Computed values

crystal	space group	system	functional	remark	result
clean α-Al₂O₃(0001) slab	-	surface O atom (bonded to 4 Al; level with the adsorbate-free surface's top heavy atom) beside reacted SiI4 (split into I3Si (on Al and O) and I (on Al)), adsorption density 0.73 nm⁻²	r²SCAN on r²SCAN+rVV10 geometries	other products may be lower	ground-state QTAIM charge of O -1.69 e; Q_Bader of O (final state, incl. core-hole charge) -0.98 e
wurtzite ZnO	P6₃mc	(In_Zn + Sn_Zn) complex, in the q = +1 charge state	r2SCAN	-	Bader partial charge q on one oxygen atom lying 1.6 Å from the defect center -1.27 e; mean Bader charge on 2 O atoms at 2.6 Å from the defect centre -1.27 e; mean Bader charge on 2 O atoms at 2.8 Å from the defect centre -1.28 e; Bader partial charge q on one zinc atom lying 2.8 Å from the defect center 1.26 e; Bader partial charge q on one zinc atom lying 2.9 Å from the defect center 1.26 e; mean Bader charge on 2 O atoms at 3.4 Å from the defect centre -1.27 e
α-quartz SiO₂	-	(Sn_Si + Vac_Si) complex, in the q = 0 charge state	r2SCAN	-	Bader partial charge q on one oxygen atom lying 3.1 Å from the defect center -1.46 e; mean Bader charge on 2 Si atoms at 3.3 Å from the defect centre 3.21 e; mean Bader charge on 3 O atoms at 3.6 Å from the defect centre -1.61 e; Bader partial charge q on one silicon atom lying 3.6 Å from the defect center 3.21 e; Bader partial charge q on one silicon atom lying 3.9 Å from the defect center 3.23 e; Bader partial charge q on one oxygen atom lying 3.9 Å from the defect center -1.61 e
hydroxylated hexagonal La₂O₃(0001) (10.0 OH/nm²)	-	surface O atom (bonded to H and 2 La, and to Hf of the adsorbate; 0.1 Å above the adsorbate-free surface's top heavy atom) beside the adsorbed product of the step O-H* + Hf(NMe2)4 → O-Hf(NMe2)3* + HNMe2, adsorption density 0.83 nm⁻²	r²SCAN on r²SCAN+rVV10 geometries	one of several forms of this termination; the surface is metastable, as it has a lower form; the product may have lower forms; a little less sure, as it converged slowly	Q_Bader of O (final state, incl. core-hole charge) -1.03 e
one oxygen atom introduced into the amorphous W₂C structure	-	in one cell, at the most stable site, with nearby atoms W 2.12, W 2.17, W 2.18, W 2.18, W 2.23 Å away	r2SCAN	a learned potential made the glass	atoms-in-molecules (AIM) net charge on the O atom -1.26 e; O partial volume (approx.) 4.7 Å3; maximum atomic displacement in the host (occurring for W) 0.21 Å
bare MgO(100)	-	surface O atom (bonded to H and 5 Mg; donating 2 H bonds to O; 0.2 Å above the adsorbate-free surface's top heavy atom) beside reacted acetylacetone (enol) (split into C5H7O2 (on Mg) and H (on O)), coverage 0.71 per nm²	r²SCAN on r²SCAN+rVV10 geometries	other products may be lower	ground-state QTAIM charge of O -1.56 e; Q_Bader of O (final state, incl. core-hole charge) -0.95 e
hydroxylated monoclinic ZrO2(-111), with 4.5 bridging OH per nm²	-	surface O atom (bonded to 2 Zr, and to Hf of the adsorbate; 0.3 Å below the adsorbate-free surface's top heavy atom) beside the adsorbed product of the step O-H* + O-Hf(C5H5)(NMe2)2* → (O)2Hf(C5H5)(NMe2)* + HNMe2 (earlier: HfCp(NMe2)3 binds at O-H and loses NMe2 as HNMe2), coverage 0.75 per nm²	r²SCAN on r²SCAN+rVV10 geometries	the product may have lower forms	ground-state QTAIM charge of O -1.30 e; Q_Bader of O (final state, incl. core-hole charge) -0.79 e
monoclinic ordered Hf₀.₅Zr₀.₅O₂	Pc	(Vac_O + Vac_O) complex, polar orthorhombic phase, Hf and Zr in alternate (001) planes, charge 0, on the O site with 2 Hf at 2.12 to 2.24 Å and 2 Zr at 2.15 to 2.26 Å, atom: O with 2 Hf at 2.10 to 2.17 Å and 2 Zr at 2.16 to 2.33 Å, 2.4 Å from the defect	r2SCAN	the vacancy's electrons may be shared out unevenly	O Bader charge q (ground state) -1.36 e; defect-induced change in the Bader charge on oxygen -0.02 e
Ir(111), with a quarter layer of O in fcc hollows (2×2)	-	O atom (in O2; bonded to O, and to Ir of the surface) of reacted O3 (split into O2 (on Ir) and O (on Ir)), coverage 0.98 per nm²	r²SCAN on r²SCAN+rVV10 geometries	other products may be lower	ground-state QTAIM charge of O -0.35 e; Q_Bader of O (final state, incl. core-hole charge) -0.28 e; number of electrons gained by the adsorbate on core-hole formation from Bader analysis, which overestimates the charge transfer 0.84
HfSiO4	I41/amd	vacancy of O next to a vacancy of Si, charge -2, atom: O with 2 Hf at 1.92 to 1.99 Å, 1.7 Å from the defect	r2SCAN	-	O Bader charge q (ground state) -1.19 e; defect-induced change in the Bader charge on oxygen 0.29 e
rutile (TiO₂)	-	Hf_Ti center, in the q = 0 charge state	r2SCAN	-	mean Bader charge on 2 O atoms at 2.0 Å from the defect centre -1.21 e; mean Bader charge on 4 O atoms at 2.1 Å from the defect centre -1.21 e; mean Bader charge on 2 Ti atoms at 3.0 Å from the defect centre 2.33 e; mean Bader charge on 4 O atoms at 3.5 Å from the defect centre -1.18 e; mean Bader charge on 3 O atoms at 3.6 Å from the defect centre -1.17 e
beta-Ga₂O₃	C2/m	(Mg_Ga + Vac_O) complex, charge -1, on the O site with 3 Ga at 1.84 to 1.94 Å and the Ga site with 6 O at 1.94 to 2.07 Å, atom: O with 2 Ga at 1.81 to 1.91 Å and 1 Mg at 1.97 Å, 2.0 Å from the defect	r2SCAN	the vacancy's electrons may be shared out unevenly	O Bader charge q (ground state) -1.36 e; defect-induced change in the Bader charge on oxygen -0.06 e
an extra O atom in amorphous Ru72B28	-	in one cell, at the most stable site, with nearby atoms Ru 1.98, Ru 1.98, Ru 2.01, Ru 2.02 Å away	r2SCAN	a learned potential made the glass	atoms-in-molecules (AIM) net charge on the O atom -0.95 e; O partial volume (approx.) 9.2 Å3; maximum atomic displacement in the host (occurring for Ru) 0.40 Å
baddeleyite-type HfO₂	-	C_O center, O site (4 × Hf, 2.14–2.25 Å), q = -2	r2SCAN	-	Bader partial charge q on one oxygen atom lying 3.3 Å from the defect center -1.30 e; Bader partial charge q on one oxygen atom lying 3.5 Å from the defect center -1.30 e; Bader partial charge q on one oxygen atom lying 3.6 Å from the defect center -1.30 e; Bader partial charge q on one oxygen atom lying 4.1 Å from the defect center -1.30 e; Bader partial charge q on one oxygen atom lying 4.3 Å from the defect center -1.30 e
pristine β-Si₃N₄(0001)	-	O atom (in C5H7O2; bonded to C, and to Si of the surface; accepting an H bond from N; one of 2 alike) of reacted acetylacetone (enol) (split into C5H7O2 (on N and Si) and H (on N)), adsorption density 0.67 nm⁻²	r²SCAN on r²SCAN+rVV10 geometries	the surface is metastable, as it has a lower form; other products may be lower	ground-state QTAIM charge of O -1.30 e; Q_Bader of O (final state, incl. core-hole charge) -0.76 e; number of electrons gained by the adsorbate on core-hole formation from Bader analysis, which overestimates the charge transfer 0.35; spread of the O 1s initial-state shifts across like atoms (highest minus lowest) 0.20 eV
adsorbate-free Rh(111)	-	O atom (bonded to S, and to Rh of the surface) of intact adsorbed SOCl2, adsorption density 1.01 nm⁻²	r²SCAN on r²SCAN+rVV10 geometries	at best metastable, as a reacted form is lower	ground-state QTAIM charge of O -1.17 e; Q_Bader of O (final state, incl. core-hole charge) -0.77 e; number of electrons gained by the adsorbate on core-hole formation from Bader analysis, which overestimates the charge transfer 0.80